First-principles data

1. cubic PtAl₂ (space group Fm3̄m), CaF2-type, (111) biaxial tension, equal in-plane strains, zero out-of-plane normal stress: DFT-PBEsol (remark: not checked against measurements; in r2SCAN an instability sets in before the peak) biaxial σ_ideal (true stress, first peak) 23.1 GPa, biaxial ε_eng at σ_peak 18 %